compound; symmetry; functional; result
pyrophyllite dehydroxylate (Al₂Si₄O₁₁); -; r2SCAN+rVV10; E_exf 15.0 meV/Å^2
ScSe₃; Cmcm; r2SCAN+D4; "E_exf 21.1 meV/Å^2; non-dispersion part of the exfoliation energy 5.85 meV/Å^2"
tetragonal LaBiOS₂; -; r2SCAN+D4; "E_exf 32.7 meV/Å^2; non-dispersion part of the exfoliation energy 19.3 meV/Å^2"
ScGeTe₄; Cmc2₁; r2SCAN+D4; E_exf 20.1 meV/Å^2